First-principles data

PBE0-D3(BJ)//ωB97X-D3(BJ) run on process e⁻ + Ga(OH)3 → Ga(OH)2 + OH⁻ (dissociative attachment, gas phase) (remark: not checked against measurements) finished: thermodynamic threshold (T = 0 K) = 2.59 eV
CCSD(T)//ωB97X-D3(BJ) run on dissociative electron attachment to gas-phase GaBrI yielding Br⁻ and GaI (remark: not checked against measurements) finished: thermodynamic threshold (T = 0 K) = -1.67 eV
ωB97M-V//ωB97X-D3(BJ) run on the gas-phase dissociative ionization e⁻ + Ru(Me-amd)(CO) → Ru(CO) + Me-amd⁺ (rearranged) + 2 e⁻, Me-amd: N,N'-dimethylacetamidinato (remark: not checked against measurements) finished: thermodynamic threshold (T = 0 K) = 11.60 eV
ωB97M-V//ωB97X-D3(BJ) run on dissociative electron attachment to gas-phase NbCl5(NH3) yielding Cl⁻ and NbCl4(NH3) (remark: not checked against measurements) finished: thermodynamic threshold (T = 0 K) = -0.78 eV
B2GP-PLYP-D3(BJ)//ωB97X-D3(BJ) run on dissociative ionization of gas-phase NbOF2 by electron impact to give NbOF⁺ + F + 2e⁻ (remark: not checked against measurements) finished: thermodynamic threshold (T = 0 K) = 14.31 eV
PBE0-D3(BJ)//ωB97X-D3(BJ) run on gas-phase dissociative electron attachment e⁻ + Ni(EtCp) → Ni + EtCp⁻ (remark: not checked against measurements) finished: thermodynamic threshold (T = 0 K) = 0.95 eV
B2GP-PLYP-D3(BJ)//ωB97X-D3(BJ) run on the gas-phase dissociative ionization e⁻ + B(iPr)Cl2 → B(iPr)Cl + Cl⁺ + 2 e⁻ (remark: not checked against measurements) finished: thermodynamic threshold (T = 0 K) = 18.04 eV
B2GP-PLYP-D3(BJ)//ωB97X-D3(BJ) run on capture of a free electron by vapor-phase Fe(CO)(NO) with dissociation to Fe(CO)⁻ + NO (remark: not checked against measurements) finished: thermodynamic threshold (T = 0 K) = 0.79 eV